Computed values

According to r2SCAN meta-GGA, orthorhombic Li2GeO3 (space group #36) (remark: doubtful: it includes the strain energy of another functional's geometry) has an enthalpy of formation of -2.10 eV per atom.

According to r2SCAN meta-GGA, tetragonal SmNiSi (space group #109) has an enthalpy of formation of -0.64 eV per atom.